Computed values

* YWN2 (yttrium tungsten nitride) in Pnma: r²SCAN reflectance (450 nm) 36 %, reflectance (550 nm) 33 %, reflectance (633 nm) 34 %, reflectance (650 nm) 35 %
* LaMgRu intermetallic in C2/m: r²SCAN reflectance (450 nm) 53 %, reflectance (550 nm) 54 %, reflectance (633 nm) 58 %, reflectance (650 nm) 58 %
* La5Sn3Cl (lanthanum tin chloride) in P63/mcm: r²SCAN reflectance (450 nm) 41 %, reflectance (550 nm) 47 %, reflectance (633 nm) 43 %, reflectance (650 nm) 43 %
* Sc3AuGe3 in C2/m: r²SCAN reflectance (450 nm) 48 %, reflectance (550 nm) 49 %, reflectance (633 nm) 49 %, reflectance (650 nm) 49 %
* La2Th intermetallic in I4/mmm: r²SCAN reflectance (450 nm) 75 %, reflectance (550 nm) 73 %, reflectance (633 nm) 73 %, reflectance (650 nm) 74 %
* SrIr3 intermetallic in R-3m: r²SCAN reflectance (450 nm) 59 %, reflectance (550 nm) 64 %, reflectance (633 nm) 65 %, reflectance (650 nm) 66 %
* Ca4C3S in P1: r²SCAN reflectance (450 nm) 27 %, reflectance (550 nm) 25 %, reflectance (633 nm) 23 %, reflectance (650 nm) 24 %
* IrPdZn4 intermetallic in C2/m: r²SCAN reflectance (450 nm) 46 %, reflectance (550 nm) 54 %, reflectance (633 nm) 60 %, reflectance (650 nm) 61 %
* IrTeSe2 in P1: r²SCAN reflectance (450 nm) 44 %, reflectance (550 nm) 46 %, reflectance (633 nm) 44 %, reflectance (650 nm) 44 %
* Pt5Ge in C2/m: r²SCAN reflectance (450 nm) 58 %, reflectance (550 nm) 65 %, reflectance (633 nm) 67 %, reflectance (650 nm) 67 %
* Sc2CoCuGa4 intermetallic in Amm2: r²SCAN reflectance (450 nm) 50 %, reflectance (550 nm) 52 %, reflectance (633 nm) 54 %, reflectance (650 nm) 54 %
* Hf3CoAl3Ge2 (hafnium cobalt aluminum germanide) in P-62m: r²SCAN reflectance (450 nm) 49 %, reflectance (550 nm) 51 %, reflectance (633 nm) 54 %, reflectance (650 nm) 55 %